Computed values

With r2SCAN with semicore states, we obtain for an O atom (bonded to 3 Ga at 1.81 to 2.11 Å) in indium gallium oxide (amorphous, 1 In per 5 Ga) (defect-free quenched configuration #6) (remark: such values missed their lab check; a learned potential made the glass) a ¹⁷O quadrupolar coupling constant C_Q of 4.44 MHz.
With r2SCAN meta-GGA, we obtain for an O atom (bonded to 1 Ga and 3 Zn; 1.53 Å from the defect) at interstitial H (charge +1; as a hydroxyl; nearest metals Ga at 2.2 Å, Zn at 2.3 Å, Zn at 2.3 Å, Zn at 2.7 Å and Zn at 2.8 Å) in amorphous indium gallium zinc oxide with an atomic ratio of In:Ga:Zn = 1:3:6 (remark: such values missed their lab check; a learned potential made the glass; includes a lasting rearrangement of the glass) a ¹⁷O quadrupolar coupling constant C_Q of 3.31 MHz and a quadrupolar asymmetry parameter ηQ of 0.57.
With r2SCAN meta-GGA, we obtain for an O atom (bonded to 2 In, 1 Ga and 1 Zn; 3.28 Å from the defect) at interstitial H (charge +1; as a hydroxyl; nearest metals In at 2.6 Å, In at 2.7 Å, In at 2.8 Å, In at 2.9 Å and Ga at 3.1 Å) in amorphous indium gallium zinc oxide with an atomic ratio of In:Ga:Zn = 4:2:3 (remark: such values missed their lab check; a learned potential made the glass) a ¹⁷O quadrupolar coupling constant C_Q of 1.33 MHz and a quadrupolar asymmetry parameter ηQ of 0.29.
Calculations on an O atom (bonded to 1 In and 2 Ga; 2.85 Å from the defect) at an O vacancy holding one H (charge -1; as H on metal; the missing O was bonded to 1 In and 2 Ga; nearest metals Ga at 1.8 Å, In at 2.4 Å, Ga at 2.8 Å, In at 3.4 Å and Ga at 3.5 Å) in amorphous In-Ga-Zn oxide (In:Ga:Zn = 3:2:1) with HSE06 on r2SCAN geometries (remark: such values missed their lab check; a learned potential made the glass; it may ionize in a larger cell; metals trap two of the electrons, and in HSE06 such forms are almost never as stable as charge +1) yield a ¹⁷O quadrupolar coupling constant C_Q of 5.90 MHz.
Calculations on an O atom (bonded to 2 Ga and 1 Zn; 2.50 Å from the defect) at interstitial H (charge -1; as H on metal; nearest metals Ga at 1.6 Å, Zn at 1.8 Å, Ga at 2.8 Å, Ga at 2.9 Å and In at 3.1 Å) in amorphous In-Ga-Zn oxide (In:Ga:Zn = 1:4:1) with r2SCAN meta-GGA (remark: such values missed their lab check; a learned potential made the glass; usually not the lowest form at this charge; includes a lasting rearrangement of the glass) yield a ¹⁷O quadrupolar coupling constant C_Q of 5.01 MHz and a quadrupolar asymmetry parameter ηQ of 0.42.
Calculations on an O atom (bonded to 2 In and 1 Zn; 3.38 Å from the defect) at interstitial H (charge -1; as a hydroxyl; nearest metals Ga at 2.6 Å, In at 2.7 Å, In at 2.7 Å, Zn at 2.8 Å and Zn at 2.8 Å) in amorphous indium gallium zinc oxide with an atomic ratio of In:Ga:Zn = 3:1:2 with HSE06 on r2SCAN geometries (remark: such values missed their lab check; a learned potential made the glass; metals trap two of the electrons, and in HSE06 such forms are almost never as stable as charge +1; includes a lasting rearrangement of the glass) yield a ¹⁷O quadrupolar coupling constant C_Q of 5.13 MHz.
Calculations on an O atom (bonded to 2 In and 2 Ga at 1.99 to 2.23 Å) in amorphous In-Ga oxide (In:Ga = 1:1) (defect-free, quenched sample 7) with LAK on r2SCAN geometries (remark: such values missed their lab check; a learned potential made the glass) yield a ¹⁷O quadrupolar coupling constant C_Q of 1.77 MHz.
With r2SCAN meta-GGA, we obtain for an O atom (bonded to 3 Ga; 2.99 Å from the defect) at an O vacancy holding two H (charge 0; as two H on metals; the missing O was bonded to 3 Ga; nearest metals Ga at 1.8 Å, Ga at 1.9 Å, Ga at 2.0 Å, Ga at 2.8 Å and Ga at 3.2 Å) in amorphous form of Ga2O3 (remark: such values missed their lab check; a learned potential made the glass) a ¹⁷O quadrupolar coupling constant C_Q of 5.53 MHz and a quadrupolar asymmetry parameter ηQ of 0.15.
Calculations on an O atom (bonded to 4 Zn; 3.93 Å from the defect) at interstitial H (charge -1; as H on metal; nearest metals Zn at 1.6 Å, Zn at 1.7 Å, Ga at 2.7 Å, Zn at 3.0 Å and Ga at 3.5 Å) in gallium zinc oxide (amorphous, 1 Ga per 2 Zn) with r2SCAN meta-GGA (remark: such values missed their lab check; a learned potential made the glass; usually not the lowest form at this charge; includes a lasting rearrangement of the glass) yield a ¹⁷O quadrupolar coupling constant C_Q of 1.68 MHz and a quadrupolar asymmetry parameter ηQ of 0.27.
With LAK on r2SCAN geometries, we obtain for an O atom (bonded to 4 In; 3.53 Å from the defect) at an O vacancy holding one H (charge -1; as H on metal; the missing O was bonded to 4 In; nearest metals In at 1.7 Å, In at 2.4 Å, In at 2.5 Å, In at 2.5 Å and Zn at 2.8 Å) in indium zinc oxide (amorphous, 2 In per 1 Zn) (remark: such values missed their lab check; a learned potential made the glass; it may ionize in a larger cell; metals trap two of the electrons, and in HSE06 such forms are almost never as stable as charge +1; includes a lasting rearrangement of the glass; the sign means little, as η is near 1) a ¹⁷O quadrupolar coupling constant C_Q of -2.38 MHz.
With r2SCAN with semicore states, we obtain for an O atom (bonded to 4 In at 2.14 to 2.24 Å) in indium gallium oxide (amorphous, 3 In per 1 Ga) (defect-free quenched configuration #7) (remark: such values missed their lab check; a learned potential made the glass; the sign means little, as η is near 1) a ¹⁷O quadrupolar coupling constant C_Q of -1.87 MHz.
Calculations on an O atom (bonded to 1 In and 2 Ga at 1.82 to 2.10 Å) in amorphous indium gallium zinc oxide with an atomic ratio of In:Ga:Zn = 1:2:1 (defect-free quenched configuration #6) with r2SCAN with semicore states (remark: such values missed their lab check; a learned potential made the glass) yield a ¹⁷O quadrupolar coupling constant C_Q of 5.60 MHz.
With r2SCAN meta-GGA, we obtain for an O atom (bonded to 1 Ga and 3 Zn; 3.08 Å from the defect) at interstitial H (charge -1; as a hydroxyl; nearest metals Ga at 2.3 Å, Zn at 2.4 Å, Zn at 2.6 Å, Zn at 2.7 Å and Zn at 2.9 Å) in gallium zinc oxide (amorphous, 1 Ga per 1 Zn) (remark: such values missed their lab check; a learned potential made the glass; metals trap two of the electrons; the sign means little, as η is near 1) a ¹⁷O quadrupolar coupling constant C_Q of -1.69 MHz and a quadrupolar asymmetry parameter ηQ of 0.97.
With r2SCAN with semicore states, we obtain for an O atom (bonded to 2 Ga and 1 Zn at 1.80 to 2.12 Å) in gallium zinc oxide (amorphous, 2 Ga per 1 Zn) (defect-free quenched configuration #3) (remark: such values missed their lab check; a learned potential made the glass) a ¹⁷O quadrupolar coupling constant C_Q of 3.40 MHz.
With HSE06 on r2SCAN geometries, we obtain for an O atom (neighbours Ga at 1.82 Å (which has 4 O), Ga at 1.82 Å (4 O), Zn at 2.15 Å (5 O); 2.85 Å from the defect) at interstitial H (charge -1; as H on metal; nearest metals In at 1.8 Å, In at 2.1 Å, Ga at 2.7 Å, Ga at 2.8 Å and In at 3.2 Å) in amorphous indium gallium zinc oxide with an atomic ratio of In:Ga:Zn = 2:3:1 (remark: such values missed their lab check; a learned potential made the glass; the structure isn't a minimum in HSE06; usually not the lowest form at this charge; includes a lasting rearrangement of the glass) a ¹⁷O quadrupolar coupling constant C_Q of 5.41 MHz and a quadrupolar asymmetry parameter ηQ of 0.52.
Calculations on an O atom (bonded to 4 Zn; 3.82 Å from the defect) at interstitial H (charge -1; as a hydroxyl; nearest metals Zn at 2.2 Å, Zn at 2.5 Å, Zn at 2.6 Å, In at 2.8 Å and In at 2.9 Å) in amorphous In-Zn oxide (In:Zn = 1:2) with r2SCAN meta-GGA (remark: such values missed their lab check; a learned potential made the glass; it may ionize in a larger cell; metals trap two of the electrons, and in HSE06 such forms are almost never as stable as charge +1) yield a ¹⁷O quadrupolar coupling constant C_Q of 1.76 MHz and a quadrupolar asymmetry parameter ηQ of 0.87.